Computed values

PBE+D3(BJ) run on GeSiO4 [Cmmm], Cl substituting for O (next to 1 Ge and 2 Si), 1 in 16 (remark: doubtful) finished: net spin moment of the cell = 0.000 μB, largest spin moment on one atom = 0.000 μB
PBE0 run on monoclinic ScInSi₂O₇ [C2], point defect Cd_{In}, 1 in every 4 substituted finished: calculated widest gap near the Fermi level = 4.931 eV, calculated gap between filled and empty levels = 1.089 eV, net spin moment of the cell = 1 μB, largest spin moment on one atom = 0.195 μB
RPBE run on LaYRu6B4 [P6/mmm] (remark: doubtful: it includes the strain energy of another functional's geometry) finished: energy of formation = -0.4 eV/atom
DFT-PBE run on Ba3Cd2As4 [C2/m], (010) surface, 4.7 Å film finished: electron affinity = 2.5 eV
DFT (LDA) run on SiGeCO2 [C2221] (remark: doubtful: it includes the strain energy of another functional's geometry) finished: energy of formation = -1.3 eV/atom
DFT (LDA) run on rock-salt NbC [Fm-3m], (001) surface, 9.0 Å film (remark: doubtful: it includes the strain energy of another functional's geometry) finished: surface energy = 1.9 J/m2; vs experimental value: NbC (Fm-3m): mean surface energy 2.35 J/m²
DFT-PBE run on Ni2Ge [P63/mmc], (10-10) surface, 14.0 Å film finished: calculated band gap = 0.0 eV
DFT-PBEsol run on ZnGeN2 [P3m1], neutral Zn-on-Ge antisite, 36-atom cell finished: mean outward shift of the defect site's first shell of neighbours = 0.121 Å, largest shift of a host atom = 0.123 Å
DFT (r2SCAN) run on monoclinic Zr₂TiPtSi₄ [Pm], neutral point defect V_{Zr} (14-fold site), 32-atom supercell, elemental reference states finished: defect formation energy = 3.3 eV
DFT (r2SCAN) run on tetragonal AgAuHgSiTe₄ [I4̄] finished: energy of formation = -0.1 eV/atom
DFT-PBEsol run on tetragonal BaAl₄ [I4/mmm] finished: lattice constant a = 4.524 Å, lattice constant c = 11.26 Å; vs experimental value: a = 4.566 Å (BaAl4 type)
DFT-PBEsol run on In₆Te₃Se₂S, two-dimensional (2D) nanosheet finished: energy of formation = -0.4 eV/atom
DFT (LDA) run on TaMoS3Se [P3m1], neutral Ta vacancy, 24-atom cell finished: density of states within about 0.4 eV of the Fermi level = 0.206 states/eV per atom
PBE0@PBE run on monoclinic CdZnSe₂(010) surface [Cm], thickness t = 8.3 Å finished: ionization energy = 6.8 eV
DFT-PBEsol run on Co3NiPd4 [R-3m] finished: energy of formation = 0.1 eV/atom
HSE06@PBE run on monoclinic MoSSe [Cm], two-dimensional (2D) nanosheet, 1-layer finished: electron affinity = 3.7 eV